Calculated properties

Compound; Symmetry; Theory; Remark; Result
YIrSn2; Cmcm, no. 63; DFT-r2SCAN; metallic, and in good metals electrons carry most of the heat; "bulk over shear modulus 2.91; longitudinal sound speed 3.97 km/s; transverse sound speed 1.93 km/s; mean sound speed 2.17 km/s; Debye temperature 231 K; minimum lattice thermal conductivity 0.56 W/(m K)"
Ba2SrAg6; P6/mmm, no. 191; DFT-r2SCAN; -; volume 29 Å³ per atom
Ca3Mg4; I4/mmm; DFT-r2SCAN; -; "mean Bader charge (Ca) 1.11 e; mean Bader charge (Mg) -0.83 e"
HfPd4Pt3; Immm; DFT-r2SCAN; -; "permittivity at 633 nm (ε1) -5.9; permittivity at 633 nm (ε2) 32"
Zr2Pd3Cu4; C2/m, no. 12; DFT-r2SCAN; -; "unscreened plasma energy of free electrons 3.68 eV; least unscreened plasma energy over polarisations 3.26 eV; lowest plasmon 12.86 eV; sunlight absorbed by an opaque piece 46 %; daylight through a 10 nm film 22 %; width of hyperbolic range 0.00 eV"
CuRhS2; P21/m; DFT-r2SCAN; -; bulk modulus 105 GPa
Na3CeY3Se8; R-3m; r2SCAN+rVV10; -; "hole mass (in the ab plane) 1.5 m_e; hole mass (along c) 1.4 m_e"
Rb3LiCd2F9; P-3m1, no. 164; DFT-r2SCAN; -; magnetic moment 0.1 μB per atom
La2Pt8Sb; Amm2, no. 38; DFT-r2SCAN; -; "reflectance (450 nm) 51 %; reflectance (550 nm) 55 %; reflectance (633 nm) 59 %; reflectance (650 nm) 60 %"
Sc2VAl3; R-3m, no. 166; DFT-r2SCAN; -; "interband ε2 (0.5 eV) 33; interband ε2 (0.75 eV) 26; interband ε2 (1 eV) 32; interband ε2 (1.25 eV) 32; interband ε2 (1.5 eV) 27; interband ε2 (2 eV) 23"
Li3SmBi2S6; C2/m, no. 12; r2SCAN shifted to the HSE06 gap; -; "refractive index at long wavelengths 2.79; electronic permittivity 7.80; refractive index at 589 nm 3.06; birefringence at long wavelengths 0.134; birefringence at 589 nm 0.184; Abbe number 8.4"
SrIrSiN; P4/nmm, no. 129; DFT-r2SCAN; metallic, and in good metals electrons carry most of the heat; "bulk over shear modulus 1.92; longitudinal sound speed 5.33 km/s; transverse sound speed 2.95 km/s; mean sound speed 3.29 km/s; Debye temperature 381 K; minimum lattice thermal conductivity 0.95 W/(m K)"
Ba2(OH)2BrCl; P3m1, no. 156; DFT-r2SCAN; -; "electron density of states mass 0.42 m_e; effective density of conduction states at 300 K 6.9e+18 per cm³; distance to the next conduction band 0.62 eV; hole mass 7.9 m_e; hole density of states mass 11 m_e; effective density of valence states at 300 K 9.1e+20 per cm³"
TiVPt6; P4/mmm, no. 123; DFT-r2SCAN; -; bulk modulus 253 GPa
GdReB4; Pbam, no. 55; DFT-r2SCAN; -; "mean Bader basin volume (Gd) 14.2 Å³; mean Bader basin volume (Re) 14.6 Å³; mean Bader basin volume (B) 8.5 Å³"
K2Zr(OH)6; R-3, no. 148; DFT-r2SCAN; -; "electrons per atom (filled shells, K 3p) 6.0; band centre from the valence band top (filled shells, K 3p) -10.97 eV; electrons per atom (filled shells, Zr 4d) 1.8; band centre from the valence band top (filled shells, Zr 4d) -2.60 eV; electrons per atom (filled shells, O 2p) 5.1; band centre from the valence band top (filled shells, O 2p) -1.68 eV"
NbI2Br2; Immm, no. 71; r2SCAN+rVV10; -; "hole mass (along a) 3.5 m_e; hole mass (along c) 12 m_e; hole mass (along b) 29 m_e"
Na3CePu3S8; R-3m, no. 166; r2SCAN+rVV10; -; "mean Bader charge (Na) 0.86 e; mean Bader charge (Ce) 1.93 e; mean Bader charge (Pu) 1.83 e; mean Bader charge (S) -1.25 e"
C17H13NO2; P2_1, no. 4; r2SCAN+rVV10; -; "mean Bader charge (C) 0.16 e; mean Bader charge (H) 0.06 e; mean Bader charge (O) -1.17 e; mean Bader charge (N) -1.19 e"
Sc3HfAu4; R-3m, no. 166; DFT-r2SCAN; -; "mean Bader charge (Sc) 1.65 e; mean Bader charge (Hf) 1.78 e; mean Bader charge (Au) -1.68 e"
LiYBe2H8; P-3m1, no. 164; r2SCAN + spin-orbit coupling; -; "valence spin splitting 0.00 meV; valence spin splitting coefficient α 0.00 eV Å; conduction spin splitting 0.00 meV; conduction spin splitting coefficient α 0.00 eV Å"
TbPtSn; Pnma; DFT-r2SCAN; -; "shear modulus 46.3 GPa; Young's modulus 123 GPa; Poisson ratio 0.33; density 12 g/cm³; hydrostatic bulk modulus 118 GPa; universal anisotropy index 0.37"
AgZrO(PO4); C2/c, no. 15; DFT-r2SCAN; -; calculated least direct gap 3.45 eV
Sr3B2S6; C2/c, no. 15; DFT-r2SCAN; -; "mean Bader basin volume (Sr) 18.8 Å³; mean Bader basin volume (B) 4.5 Å³; mean Bader basin volume (S) 32.1 Å³"
Hf4C2BiTe; P-6m2, no. 187; DFT-r2SCAN; -; "absorption of a small sphere in water (400 to 700 nm) 19 μm²/μm³; absorption of a small sphere in water (700 to 1350 nm) 5.4 μm²/μm³"
CaRhPtGe2; I-4m2, no. 119; DFT-r2SCAN; -; "permittivity at 633 nm (ε1) -3.3; permittivity at 633 nm (ε2) 16"
CsBaVS4; P2_1/m, no. 11; r2SCAN+rVV10; -; "quadrupole coupling size (Ba) 39.7 MHz; highest NQR line (Ba) 22.8 MHz; field gradient Vzz (V) -1.77 ×10²¹ V/m²; field gradient's asymmetry (V) 0.70; quadrupole coupling size (V) 2.22 MHz; highest NQR line (V) 0.452 MHz"
CaMgNbO4F; C2/c, no. 15; DFT-r2SCAN; -; "nearest neighbours (Nb–O) 1.83 Å; nearest neighbours (Mg–F) 1.98 Å; nearest neighbours (Ca–F) 2.26 Å"
C16H28N10O10Zn; P-1; r2SCAN+rVV10; -; electron effective mass 18.00 electron masses
Ba2Ru2Ge2C; C2/m, no. 12; DFT-r2SCAN; -; bulk modulus 60 GPa
ordered Ta0.5Nb0.5Se2; P-6m2, no. 187; r2SCAN+rVV10; -; states at the Fermi level 0.32 per eV per atom
CuAg14Au; Amm2; DFT-r2SCAN; -; "states at the Fermi level per eV per atom of its element (Cu 3d) 0.074; states at the Fermi level per eV per atom of its element (Ag 4d) 0.033; states at the Fermi level per eV per atom of its element (Au 5d) 0.062"